DFT results

compound  symmetry  functional  G [GPa]  Young modulus [GPa]  Poisson's ratio ν  ρ_calc [g/cm³]  bulk modulus [GPa]  universal anisotropy index (5G_V/GR + KV/KR − 6)
GaLi₃F₆  Pna2₁, orthorhombic  r2SCAN  34.6  87.9  0.27  3.46  62.8  0.17